First-principles data

With ωB97M(2)//PBE0-D3(BJ), we obtain for the gas-phase reaction SiH3(vinyl) → SiH4 + C2H2 (remark: not checked against measurements) a reaction enthalpy at 298 K of 168.8 kJ/mol. With ωB97M(2)//PBE0-D3(BJ), we obtain for the gas-phase reaction GeH3(NEt2) → GeH4 + EtN=CHMe (remark: not checked against measurements) a reaction enthalpy at 298 K of 65.1 kJ/mol. With ωB97M-V//PBE0-D3(BJ), we obtain for the gas-phase reaction Hf(OtBu)4 → Hf(OH)(OtBu)3 + Me2C=CH2 (remark: not checked against measurements) a reaction enthalpy at 298 K of 72.7 kJ/mol, a Gibbs energy of reaction at 298 K and 1 bar of 20 kJ/mol, a Gibbs energy of reaction at 500 K and 1 bar of -19 kJ/mol and a Gibbs energy of reaction at 700 K and 1 bar of -58 kJ/mol. With optB88-vdW//PBE0-D3(BJ), we obtain for the gas-phase reaction Al(N(CH3)2)2(MeCp) → Al(MeCp) + CH3N(CH3)N(CH3)CH3 (remark: not checked against measurements) a reaction enthalpy at 298 K of 251.5 kJ/mol. Calculations on the gas-phase reaction Ga(hfac)3 + H2O → Ga(OH)(hfac)2 + Hhfac (hfac: hexafluoroacetylacetonato) with ωB97M(2)//PBE0-D3(BJ) (remark: not checked against measurements) yield a reaction enthalpy at 298 K of 85.3 kJ/mol. With ωB97M-V//ωB97X-D3(BJ), we obtain for the gas-phase reaction SiHCl3 + CH3CH(CH3)OH → SiCl3OCH(CH3)2 + H2 a reaction enthalpy at 298 K of -110.1 kJ/mol, a Gibbs energy of reaction at 100 °C and 1 bar of -88.3 kJ/mol, a Gibbs energy of reaction at 200 °C and 1 bar of -81.9 kJ/mol, a Gibbs energy of reaction at 300 °C and 1 bar of -75.7 kJ/mol and a Gibbs energy of reaction at 400 °C and 1 bar of -69.6 kJ/mol. With PBE0-D3(BJ)//ωB97X-D3(BJ), we obtain for the gas-phase reaction of Rh(CH2CHCH2)(CO) with HI giving the oxidative-addition product RhH(CH2CHCH2)I(CO) (remark: the same calculation in ωB97M-V missed its lab check on transition metals' reaction enthalpies) a reaction enthalpy at 298 K of -149.5 kJ/mol. With PW6B95-D3(BJ)//ωB97X-D3(BJ), we obtain for the gas-phase reaction Hf(CH3O)(MeCp)2(CH3) + Si(NH2)4 → Hf(NHSi(NH2)3)(CH3O)(MeCp)2 + CH4 (second reactant: a molecular model of an amino group; surface modeled: silicon nitride) (remark: not checked against measurements) a reaction enthalpy at 298 K of -106.0 kJ/mol. With PBE0-D3(BJ), we obtain for the gas-phase reaction V(OEt)4 + NH3 → V(NH2)(OEt)3 + EtOH (remark: not checked against measurements) a reaction enthalpy at 298 K of 46.7 kJ/mol and a reaction entropy at 298 K and 1 bar of 23 J/(mol K). With ωB97M-V//PBE0-D3(BJ), we obtain for the gas-phase reaction AsH2(NiPr2) → AsH2(NHiPr) + propene (remark: not checked against measurements) a reaction enthalpy at 298 K of 61.7 kJ/mol, a Gibbs energy of reaction at 298 K and 1 bar of 6 kJ/mol, a Gibbs energy of reaction at 500 K and 1 bar of -33 kJ/mol and a Gibbs energy of reaction at 700 K and 1 bar of -72 kJ/mol. Calculations on the gas-phase reaction AlH2(CH3) → AlH2 + CH3 with optB88-vdW//PBE0-D3(BJ) (remark: not checked against measurements) yield a reaction enthalpy at 298 K of 325.6 kJ/mol. Calculations on the gas-phase reaction ZrF4 + N2H4 → Zr(NH2NH)F3 + HF with PW6B95-D3(BJ)//ωB97X-D3(BJ) (remark: the same calculation in ωB97M-V missed its lab check on transition metals' reaction enthalpies) yield a reaction enthalpy at 298 K of 57.6 kJ/mol. With ωB97M(2)//PBE0-D3(BJ), we obtain for the gas-phase reaction NiBr2 + H2 → NiHBr + HBr (remark: not checked against measurements; the program warned about an electronic state) a reaction enthalpy at 298 K of 157.2 kJ/mol. Calculations on the gas-phase reaction MoOF4 + Si(NH2)(OSiH3)3 → Mo(NHSi(OSiH3)3)(OH)F4 (second reactant: a molecular model of an amino group on oxide; surface modeled: silicon oxynitride) with PW6B95-D3(BJ)//ωB97X-D3(BJ) (remark: not checked against measurements) yield a reaction enthalpy at 298 K of 41.5 kJ/mol. With ωB97M-V//ωB97X-D3(BJ), we obtain for the gas-phase reaction Mo(CO)5 + SiF(OH)(OSiH3)2 → MoH(OSiF(OSiH3)2)(CO)5 (second reactant: a molecular model of a silanol beside a fluoride; surface modeled: silica) (remark: not checked against measurements; the product's new H bridges the metal and a ligand's carbon) a reaction enthalpy at 298 K of -0.5 kJ/mol, a Gibbs energy of reaction at 100 °C and 1 bar of 70.9 kJ/mol, a Gibbs energy of reaction at 200 °C and 1 bar of 90.9 kJ/mol, a Gibbs energy of reaction at 300 °C and 1 bar of 110.9 kJ/mol and a Gibbs energy of reaction at 400 °C and 1 bar of 130.8 kJ/mol. With r2SCAN-D4//ωB97X-D3(BJ), we obtain for the gas-phase reaction MoF6 + cyclo[NHSiH2NHSiH2] → Mo(cyclo[NSiH2NHSiH2])F5 + HF (second reactant: a molecular model of a silazane ring of two Si; surface modeled: silicon nitride) (remark: not checked against measurements; a structure keeps a stray imaginary mode) a reaction enthalpy at 298 K of 13.1 kJ/mol.